{"compound": "bare Cu(111) substrate", "system": "ordered monolayer of the thiol C11H22S (R-SH → RS* + ½ H2, R = undec-10-enyl), 5.21 molecules per nm², 2 per cell", "method": "rev-vdW-DF2", "remark": "this kind of calculation missed its lab check; without the metal adatoms that real thiolates bind; such changes were mostly too negative", "Φ_coated − Φ_uncoated [eV]": -1.11}
{"compound": "amorphous In-Ga-Zn oxide (In:Ga:Zn = 3:2:1)", "system": "In atom (bonded to 5 O; 3.88 Å from the defect) at interstitial H (charge -1; as a hydroxyl; nearest metals Ga at 2.3 Å, Zn at 2.5 Å, Ga at 2.6 Å, In at 2.8 Å and In at 2.8 Å)", "method": "r²SCAN", "remark": "not checked against measurements; a learned potential made the glass; metals trap two of the electrons, and in HSE06 such forms are almost never as stable as charge +1; includes a lasting rearrangement of the glass; without the cell's charged background, about 0.2 eV higher per unit of positive charge; with the core hole its sign may differ", "initial-state In 1s binding energy relative to the average for indium in the defect-free film [eV]": 0.00, "initial-state In 1s core-level shift (CLS) from the same atom's binding energy in the pristine structure [eV]": -0.28}